amorphous In-Ga oxide (In:Ga = 1:1), O atom (neighbours Ga at 1.83 Å (which has 4 O), Ga at 1.92 Å (4 O), Ga at 1.96 Å (3 O); 3.3 Å from the defect) at an O vacancy (charge 0; the missing O was bonded to 3 In and 1 Ga; nearest metals Ga at 1.6 Å, In at 2.1 Å, In at 2.6 Å, In at 2.6 Å and Ga at 3.6 Å), 1 eV broadening, energy scale calibrated to ZnO's measured peak by LAK with a full core hole on r2SCAN geometries (remark: not checked against measurements; a learned potential made the glass) → O K-edge absorption cross section at the 1st of 2 peaks 1.23 Mb, cross section at the 2nd of 2 maxima in the O K-edge NEXAFS 0.95 Mb
amorphous Ga-Zn mixed oxide with a molar Ga-to-Zn ratio of 2:1, Ga atom (bonded to 4 O at 1.79 to 1.89 Å) (the higher in coupling of 2 such), quenched, defect-free, sample ID 3 by r²SCAN (remark: such values missed their lab check; a learned potential made the glass) → ⁷¹Ga C_Q -12.9 MHz, quadrupolar asymmetry 0.73
a single Mn adatom on Pt(111) by r2SCAN+rVV10 (remark: the program warned about an electronic state) → relative energy of the hcp site with respect to the fcc site -0.017 eV
tetragonal Al3Nb (space group I4/mmm, tetragonal), Ag atom occupying an Al lattice site, energetically preferred site among the inequivalent ones by PBEsol on r2SCAN geometries (remark: not checked against measurements) → solution energy of Ag relative to bulk Ag and bulk Al 0.86 eV
SiC (polytype 3C, space group F-43m, dopant Tl, C-site dopant occupancy 6.25%, concentration 3.0×10²¹ cm⁻³), periodic dopants in charge state q = 0, undoped lattice parameters from r2SCAN, w/o SOC by r²SCAN (remark: not checked against measurements; the valence band edge is ill-defined) → calculated lowest min.-spin in-gap IB mean energy, E − E_VBM 1.20 eV, calculated EIB,bottom − EV for the lowest minority-spin impurity band in the gap 0.90 eV, calculated upper edge of the lowest minority-spin in-gap impurity band above the VBM 1.74 eV, lowest in-gap impurity-band occupancy (minority spin) 99 %, thallium share of the lowest minority-spin impurity-derived band in the band gap 29 %, contribution of the neighbors of Tl to the lowest minority-spin impurity band in the gap 26 %
amorphous InGaZnO4 of low density (5.53 g/cm³), O atom (bonded to 1 In, 1 Ga and 1 Zn; 2.83 Å from the defect) (the lower in coupling of 2 such) at an O vacancy holding two H (charge 0; as two H on metals; the missing O was bonded to 3 In and 1 Ga; nearest metals Ga at 1.9 Å, In at 2.3 Å, In at 2.4 Å, In at 2.8 Å and Zn at 3.3 Å) by r²SCAN (remark: such values missed their lab check; a learned potential made the glass; includes a lasting rearrangement of the glass; the sign means little, as η is near 1) → C_Q (e²qQ/h) of ¹⁷O -4.83 MHz, quadrupolar asymmetry 0.96
F-modified α-Al2O3(0001) (O → 2 F, 5.1 nm⁻², from the bare surface), recoil ejection of AlF from the surface, outward normal recoil of the entire AlF group, E = 7.644 eV (2 Al-O + 2 Al-F bonds to the substrate, Al depth 1.15 Å from the topmost atom), 1.37 nm² lateral cell, 0 K, 1 trajectory, ejected fragment = kicked atoms + ligands carried along − any that split off by r2SCAN molecular dynamics (remark: may be off, as the trajectory didn't conserve energy well) → restoring force acting on the outgoing fragment, t = 231.74 fs -0.93 eV/Å
Si–N bond cleavage in the silicon nitride cluster model Si(OH)3-NHSi(OH)3 by F⁻ with NH4⁺ in aqueous solution, with 3 extra water molecules treated explicitly, 1 mol L⁻¹ preassembled etchant, via an associative pathway by PBE0-D3(BJ)/SMD//B3LYP-D4 (remark: this method missed its lab check) → relative free energy of the product complex (PC) at 25 °C, with the sum of the isolated reactants set to zero -27.6 kJ mol⁻¹
wurtzite AlN (space group P6_3mc, hexagonal), defect pair of a Sc atom occupying an Al lattice site and a Ti atom occupying an Al lattice site, charge -1, spin 1, about Cs symmetry, nucleus: Al with 4 N at 1.84 to 1.90 Å, 3.18 Å from the atom with the most spin, mean of 2 alike by DD-PBE0 on HSE06 geometries → ²⁷Al quadrupolar coupling constant -3.66 MHz, Voronoi atomic spin population ρ 0.008 electrons
Si-I, defect pair of a substitutional Bi atom and a vacancy, charge -1, spin 1, about C3v symmetry, nucleus: Si with 4 Si at 2.36 to 2.37 Å, 3.92 Å from the atom with the most spin, mean of 6 alike by DD-PBE0 on HSE06 geometries → Voronoi atomic spin population ρ 0.029 electrons
wurtzite AlN co-doped with Ca (8.33% of cation sites) and Hf (8.33% of cation sites), Al40Ca4Hf4N48 SQS (one configuration), (0001) film strained biaxially by +2%, homogeneous +P to -P or reverse switching through the layered hexagonal structure by LDA (remark: not checked against measurements) → energy barrier to polarisation reversal, ΔEb 196.1 meV per formula unit, reaction energy of polarization switching, E_final − E_initial, without dopant rearrangement 11.2 meV per formula unit, ½ΔP on switching, c-axis component 110.7 μC/cm²
the reaction Al(CH3)2Cl* → Al(CH3)2* + Cl* on Al/Ni-terminated NiAl(110) precovered with 3.7 (Cp) per nm², 1.64 nm² cell by r2SCAN+rVV10//rev-vdW-DF2 (remark: the same calculation in rev-vdW-DF2 missed its lab check on clean surfaces' barriers; only an estimate, as no saddle converged; it binds differently on the clean surface; the clean surface's cell may differ in width) → ETS(covered) − ETS(clean), both relative to the gas phase 1.79 eV
amorphous In-Zn mixed oxide with a molar In-to-Zn ratio of 1:3, Zn atom (bonded to 5 O at 2.01 to 2.31 Å), quenched, defect-free, sample ID 7 by r²SCAN (remark: such values missed their lab check; a learned potential made the glass) → ⁶⁷Zn quadrupolar coupling constant C_Q 11.5 MHz, quadrupolar asymmetry 0.51
hydroxylated wurtzite ZnO(0001), with 5.6 bridging OH per nm², N atom (in C4H13N2OSn; bonded to 2 C and Sn) of the adsorbed product of the step O-Sn(NMe2)3* + H2O → O-Sn(NMe2)2(OH)* + HNMe2 (earlier: Sn(NMe2)4 binds at O-H and loses NMe2 as HNMe2), coverage 0.92 per nm² by PBEsol ΔSCF on r2SCAN+rVV10 geometries (remark: its lab check passed, but had no case like this; the slab has an unscreened polarization field; the slab's own field lowers the top's lines by roughly 0.2 eV against the substrate's; the product may have lower forms) → EB(N 1s) (adsorbate-free surface E_vac = 0, calibrated to one experimental line) 401.30 eV
amorphous mixed oxide of indium, gallium and zinc in the atomic proportions 1:1:4, O atom (neighbours Zn at 1.90 Å (which has 4 O), Zn at 1.92 Å (4 O), Zn at 1.93 Å (4 O), In at 2.58 Å (6 O); 2.68 Å from the defect) at interstitial H (charge -1; as H on metal; nearest metals Zn at 1.7 Å, In at 2.0 Å, Zn at 2.8 Å, In at 3.3 Å and Zn at 3.4 Å) by LAK ΔSCF on r2SCAN geometries (remark: not checked against measurements; a learned potential made the glass; usually not the lowest form at this charge; without the cell's charged background, about 0.2 eV higher per unit of positive charge) → O 1s core-level shift (CLS) from the mean O binding energy in the pristine film -0.38 eV
monoclinic HfO2, defect pair of a Ba atom occupying a Hf lattice site and H in an interstitial position, net magnetization 1 μB (q = -2), 0 μB (q = -3) by HISS (remark: one charge is never the lowest (negative U); this method missed its lab check) → (2−/3−) level relative to the valence band maximum 3.07 eV, (2−/3−) level's depth below the conduction band minimum 3.50 eV
monoclinic ZrO2, Ti atom occupying a Zr lattice site, net magnetization 2 μB (q = +2), 1 μB (q = +1) by HSE06 + one-dimensional multiphonon theory (remark: the same atoms are lower as another defect; the host also self-traps holes; from an extrapolated curve; such values missed their lab check badly, and real capture can be far faster) → σp (direct multiphonon, 300 K, q = +1) 6.2e-20 cm², σp (direct multiphonon, 150 K, q = +1) 4.5e-22 cm², σp (direct multiphonon, 450 K, q = +1) 7.1e-19 cm², nonradiative hole capture coefficient at room temperature, direct multiphonon emission, for a centre initially in charge state +1 4e-13 cm³/s, thermal activation energy of σp near 300 K, hole capture by the defect in charge state +1 0.17 eV
the reaction NH3* + F* → NH2* + HF* on Ru(0001) precovered with 13.8 O per nm², 1.02 nm² cell by RPBE//rev-vdW-DF2 (remark: not checked against measurements; the layer rearranges into a higher form than its reference, and a lower one may exist) → reaction energy E_rxn, non-interacting separate adsorbates -0.51 eV
gas-phase ligand exchange Ti(CH3)2Cp2 + Si2H6 → TiH(CH3)Cp2 + CH3SiH2SiH3 by transition-state theory with Eckart tunneling on r2SCAN-D4//ωB97X-D3(BJ) (remark: not checked against measurements) → decadic logarithm of the reaction rate constant in cm³ per molecule per second at 100 °C in the high-pressure limit -31.9, decadic logarithm of the reaction rate constant in cm³ per molecule per second at 200 °C in the high-pressure limit -28.5, decadic logarithm of the reaction rate constant in cm³ per molecule per second at 300 °C in the high-pressure limit -26.2, decadic logarithm of the reaction rate constant in cm³ per molecule per second at 400 °C in the high-pressure limit -24.6
H3PO4-mediated Zr–O bond scission in the ZrO2 model cluster Zr(OH)3-OZr(OH)3 in water, extra explicit waters: 6, etchant: 1 M, path: new group binds to the metal first by ωB97M-V/SMD//B3LYP-D4 (remark: this method missed its lab check; the change with temperature is unreliable; the metal has fewer neighbors than in many solids, so may react far more easily than its film; the metal may hold too few waters; ωB97M-V's barriers on metals are below measured ones; forms with a further bridge, which can be much lower, were left out) → ΔG‡(80 °C, largest rise from reactants or any earlier minimum, incl. off-path) 61.4 kJ mol⁻¹, log10 of the reaction rate per bond in 1/s from the Eyring equation at 80 °C with 1 M etchant 3.8, ΔG‡(160 °C, largest rise from reactants or any earlier minimum, incl. off-path) 61.0 kJ mol⁻¹, log10 of the reaction rate per bond in 1/s from the Eyring equation at 160 °C with 1 M etchant 5.6
amorphous mixed oxide of indium, gallium and zinc in the atomic proportions 1:2:1, O atom (bonded to 1 In, 1 Ga and 2 Zn; 2.78 Å from the defect) at an O vacancy with one H 2.4 Å away (charge -1; as H on metal; the missing O was bonded to 3 Ga; the metals nearest to the vacant site are Ga at 1.4 Å, Zn at 2.0 Å, Ga at 2.3 Å, Zn at 3.0 Å and Ga at 3.2 Å) by HSE06 on r2SCAN geometries (remark: such values missed their lab check; a learned potential made the glass; metals trap two of the electrons, and in HSE06 such forms are almost never as stable as charge +1) → C_Q (e²qQ/h) of ¹⁷O -3.29 MHz
amorphous In-Zn mixed oxide with a molar In-to-Zn ratio of 5:1, In atom (neighbours O at 2.15, 2.16, 2.18, 2.23 and 2.45 Å; H at 1.82 Å; nearest metal Zn at 3.06 Å; 1.82 Å from the defect) at an O vacancy holding one H (charge -1; as H on metal; the missing O was bonded to 3 In; nearest metals In at 1.7 Å, In at 1.9 Å, In at 2.3 Å, Zn at 3.0 Å and In at 3.8 Å) by r2SCAN ΔSCF (remark: not checked against measurements; a learned potential made the glass; it may ionize in a larger cell; metals trap two of the electrons, and in HSE06 such forms are almost never as stable as charge +1; without the cell's charged background, about 0.2 eV higher per unit of positive charge) → In 3d core-level shift (CLS) from the mean In binding energy in the pristine film -0.31 eV
ferroelectric orthorhombic (Pca2_1) Hf0.5Zr0.5O2(001) sandwiched between short-circuited Si-terminated CoSi2(001) electrodes, 8 cation planes thick, ordered alloy, fluorite-type CoSi2 strained to fit the film, abrupt single-domain model, polarization counted from cubic fluorite, with 1/2 O removed for each outermost cation at its top interface by r2SCAN+rVV10 (remark: not checked against measurements; the electrode is strained by up to 5.1%; such voltages were far off in lab checks, mostly with the wrong sign) → built-in bias from the top-minus-bottom electron barrier difference at zero electric displacement -0.01 V
amorphous Ga-Zn mixed oxide with a molar Ga-to-Zn ratio of 1:1, O atom (bonded to 2 Ga and 1 Zn; 2.98 Å from the defect) at interstitial H (charge -1; as a hydroxyl; nearest metals Zn at 2.2 Å, Ga at 2.5 Å, Zn at 2.5 Å, Zn at 2.7 Å and Ga at 3.0 Å) by LAK on r2SCAN geometries (remark: such values missed their lab check; a learned potential made the glass; metals trap two of the electrons) → C_Q (e²qQ/h) of ¹⁷O -4.60 MHz